Simulation summary

Calculations on ordered Sn₀.₅Ge₀.₅Te (R3m, no. 160) (temperature: 300 K) with r²SCAN+rVV10 yield a third- to second-order force ratio F_3/F_2 in percent at classical thermal displacements of 22, a percentage of the inverse lifetime of heat-carrying phonons due to four-phonon collisions of 15 and a percentage of lattice thermal conductivity from wave-like tunnelling of 2.

With r²SCAN+U, we obtain for CsMnF4 (P4/n) (at 300 K) a third- to second-order force ratio F_3/F_2 in percent at classical thermal displacements of 21, a percentage of the inverse lifetime of heat-carrying phonons due to four-phonon collisions of 29 and a percentage of lattice thermal conductivity from wave-like tunnelling of 39.

With DFT (r2SCAN), we obtain for In2TeO6 (P321) (at 600 K) a third- to second-order force ratio F_3/F_2 in percent at classical thermal displacements of 18, a percentage of the inverse lifetime of heat-carrying phonons due to four-phonon collisions of 6 and a percentage of lattice thermal conductivity from wave-like tunnelling of 14.

With r²SCAN+rVV10, we obtain for BaIn₂Se₂S₂ (Cccm, no. 66) (temperature: 300 K) a third- to second-order force ratio F_3/F_2 in percent at classical thermal displacements of 20, a percentage of the inverse lifetime of heat-carrying phonons due to four-phonon collisions of 9 and a percentage of lattice thermal conductivity from wave-like tunnelling of 4.

Calculations on Nb₂Ru₃Sn₂ (R3m, no. 160) (temperature: 600 K) with DFT (r2SCAN) yield a third- to second-order force ratio F_3/F_2 in percent at classical thermal displacements of 18, a percentage of the inverse lifetime of heat-carrying phonons due to four-phonon collisions of 6 and a percentage of lattice thermal conductivity from wave-like tunnelling of 4.

Calculations on In2GeS4 (Pnma) (at 300 K) with DFT (r2SCAN) yield a third- to second-order force ratio F_3/F_2 in percent at classical thermal displacements of 18, a percentage of the inverse lifetime of heat-carrying phonons due to four-phonon collisions of 6 and a percentage of lattice thermal conductivity from wave-like tunnelling of 8.

With DFT (r2SCAN), we obtain for ordered Hf₀.₅Ti₀.₅O₂ (P2/c, no. 13) (temperature: 600 K) a third- to second-order force ratio F_3/F_2 in percent at classical thermal displacements of 18, a percentage of the inverse lifetime of heat-carrying phonons due to four-phonon collisions of 11 and a percentage of lattice thermal conductivity from wave-like tunnelling of 28.

Calculations on MgFeRhO₄ (P4₁22, no. 91) (temperature: 300 K) with r²SCAN+U yield a third- to second-order force ratio F_3/F_2 in percent at classical thermal displacements of 16, a percentage of the inverse lifetime of heat-carrying phonons due to four-phonon collisions of 3 and a percentage of lattice thermal conductivity from wave-like tunnelling of 2.

With DFT (r2SCAN), we obtain for SrZnO₂ (strontium zinc oxide) (P3₁21, no. 152) (temperature: 300 K) a third- to second-order force ratio F_3/F_2 in percent at classical thermal displacements of 21, a percentage of the inverse lifetime of heat-carrying phonons due to four-phonon collisions of 27 and a percentage of lattice thermal conductivity from wave-like tunnelling of 22.

Calculations on molybdite (molybdenum trioxide) (temperature: 600 K) with r²SCAN+rVV10 yield a third- to second-order force ratio F_3/F_2 in percent at classical thermal displacements of 20, a percentage of the inverse lifetime of heat-carrying phonons due to four-phonon collisions of 19 and a percentage of lattice thermal conductivity from wave-like tunnelling of 11.

With DFT (r2SCAN), we obtain for CdPdF₆ (R-3, no. 148) (temperature: 300 K) a third- to second-order force ratio F_3/F_2 in percent at classical thermal displacements of 18, a percentage of the inverse lifetime of heat-carrying phonons due to four-phonon collisions of 18 and a percentage of lattice thermal conductivity from wave-like tunnelling of 9.

With DFT (r2SCAN), we obtain for BiBO₃ (bismuth orthoborate) (P2₁/c, no. 14) (temperature: 600 K) a third- to second-order force ratio F_3/F_2 in percent at classical thermal displacements of 20, a percentage of the inverse lifetime of heat-carrying phonons due to four-phonon collisions of 25 and a percentage of lattice thermal conductivity from wave-like tunnelling of 42.

Calculations on Ba₃Fe₂PtO₉ (P6₃mc, no. 186) (temperature: 600 K) with r²SCAN+U yield a third- to second-order force ratio F_3/F_2 in percent at classical thermal displacements of 25, a percentage of the inverse lifetime of heat-carrying phonons due to four-phonon collisions of 18 and a percentage of lattice thermal conductivity from wave-like tunnelling of 37.

With DFT (r2SCAN), we obtain for CuSnF₆ (P-1, no. 2) (temperature: 300 K) a third- to second-order force ratio F_3/F_2 in percent at classical thermal displacements of 20, a percentage of the inverse lifetime of heat-carrying phonons due to four-phonon collisions of 11 and a percentage of lattice thermal conductivity from wave-like tunnelling of 8.

Calculations on IrS₄ (P2₁/c, no. 14) (temperature: 600 K) with r²SCAN+rVV10 yield a third- to second-order force ratio F_3/F_2 in percent at classical thermal displacements of 21, a percentage of the inverse lifetime of heat-carrying phonons due to four-phonon collisions of 7 and a percentage of lattice thermal conductivity from wave-like tunnelling of 2.

With r²SCAN+rVV10, we obtain for RhSF (P3m1) (at 300 K) a third- to second-order force ratio F_3/F_2 in percent at classical thermal displacements of 15, a percentage of the inverse lifetime of heat-carrying phonons due to four-phonon collisions of 5 and a percentage of lattice thermal conductivity from wave-like tunnelling of 0.00.

Calculations on Na₂PbO₂ (sodium plumbite) (Pbcn, no. 60) (temperature: 300 K) with DFT (r2SCAN) yield a third- to second-order force ratio F_3/F_2 in percent at classical thermal displacements of 23, a percentage of the inverse lifetime of heat-carrying phonons due to four-phonon collisions of 17 and a percentage of lattice thermal conductivity from wave-like tunnelling of 26.

Calculations on ordered K₀.₂₅Li₀.₇₅BO₂ (R-3, no. 148) (temperature: 300 K) with DFT (r2SCAN) yield a third- to second-order force ratio F_3/F_2 in percent at classical thermal displacements of 13, a percentage of the inverse lifetime of heat-carrying phonons due to four-phonon collisions of 14 and a percentage of lattice thermal conductivity from wave-like tunnelling of 22.

Calculations on Sr7CaPd2O12 (R32) (at 300 K) with DFT (r2SCAN) yield a third- to second-order force ratio F_3/F_2 in percent at classical thermal displacements of 15, a percentage of the inverse lifetime of heat-carrying phonons due to four-phonon collisions of 5 and a percentage of lattice thermal conductivity from wave-like tunnelling of 9.

With DFT (r2SCAN), we obtain for SrRhGe3 (I4mm) (at 300 K) a third- to second-order force ratio F_3/F_2 in percent at classical thermal displacements of 20, a percentage of the inverse lifetime of heat-carrying phonons due to four-phonon collisions of 8 and a percentage of lattice thermal conductivity from wave-like tunnelling of 3.

With DFT (r2SCAN), we obtain for InTaO4 (Pnc2) (at 300 K) a third- to second-order force ratio F_3/F_2 in percent at classical thermal displacements of 14, a percentage of the inverse lifetime of heat-carrying phonons due to four-phonon collisions of 3 and a percentage of lattice thermal conductivity from wave-like tunnelling of 3.

With DFT (r2SCAN), we obtain for ZnTe₆O₁₃ (R-3, no. 148) (temperature: 300 K) a third- to second-order force ratio F_3/F_2 in percent at classical thermal displacements of 14, a percentage of the inverse lifetime of heat-carrying phonons due to four-phonon collisions of 16 and a percentage of lattice thermal conductivity from wave-like tunnelling of 39.

Calculations on ordered Mg₀.₄Zn₀.₆Se₀.₂S₀.₈ (I-4m2, no. 119) (temperature: 300 K) with DFT (r2SCAN) yield a third- to second-order force ratio F_3/F_2 in percent at classical thermal displacements of 20, a percentage of the inverse lifetime of heat-carrying phonons due to four-phonon collisions of 13 and a percentage of lattice thermal conductivity from wave-like tunnelling of 2.

Calculations on langasite-type SNGS (temperature: 300 K) with DFT (r2SCAN) yield a third- to second-order force ratio F_3/F_2 in percent at classical thermal displacements of 15, a percentage of the inverse lifetime of heat-carrying phonons due to four-phonon collisions of 15 and a percentage of lattice thermal conductivity from wave-like tunnelling of 28.